With PBEsol, we obtain for Ni2InSn2Sb (R-3m) a magnetization M of 0.00 μB per atom.
With r2SCAN+rVV10, we obtain for SrMgTe2 (P21/c) a magnetization M of 0.00 μB per atom.
Calculations on BiBO3 (P212121) with r²SCAN yield a magnetization M of 0.00 μB per atom.
With r²SCAN, we obtain for AlTaO4 (Cmmm) a magnetization M of 0.00 μB per atom.